Q: What does r2SCAN meta-GGA give for Sc5MgPd6 [Immm]?
A: The computed E_gap is 0.0 eV.

Q: What does r²SCAN+rVV10 give for NH4CuWSe4 [P1]?
A: The V/N is 17 Å3/atom.

Q: What does r2SCAN meta-GGA give for Sc6PtGa2 [Immm]?
A: The computed Eg^SOC is 0.00 eV.

Task: estimate the r2SCAN meta-GGA result for LiCeZr2N4 [Cmcm].
Answer: maximum sphere-projected spin moment 0.66 μ_B

Q: What does r2SCAN meta-GGA give for IrGa2 [Cmcm]?
A: The 11 component of the elastic stiffness tensor in Voigt notation is 276 GPa, the 12 component of the elastic stiffness tensor in Voigt notation is 135 GPa, the 13 component of the elastic stiffness tensor in Voigt notation is 121 GPa, the 22 component of the elastic stiffness tensor in Voigt notation is 328 GPa, the 23 component of the elastic stiffness tensor in Voigt notation is 86.6 GPa and the 33 component of the elastic stiffness tensor in Voigt notation is 333 GPa.

Task: estimate the r²SCAN+rVV10 result for TlAuUSe3 [Cmcm].
Answer: spontaneous magnetization 0.15 T

Q: What does r²SCAN+rVV10 give for Lu2SnCl2 [P-3m1]?
A: The V/N is 27 Å3/atom.

Q: What does r²SCAN+rVV10 give for Fr3H2F [Immm]?
A: The mean Fr Bader volume is 43.7 Å3, the mean H Bader volume is 18.1 Å3 and the mean F Bader volume is 18.2 Å3.

Task: estimate the r2SCAN meta-GGA result for ZrNb2Al2 [P4/mbm].
Answer: computed E_gap 0.0 eV

Q: What does r2SCAN meta-GGA give for Ca16Si17N34 [F-43m]?
A: The spontaneous magnetization is 0.019 T and the Fermi-level spin polarization is -69 %.

Task: estimate the r2SCAN meta-GGA result for BaLaPt2 [R-3m].
Answer: n(Pt 5d) per atom summed over filled states 9.2 and occupied Pt 5d band centre relative to EF -2.92 eV

Q: What does r²SCAN+U give for K3Fe(PO4)2 [P-3m1]?
A: The average electron effective mass is 4.90 mₑ.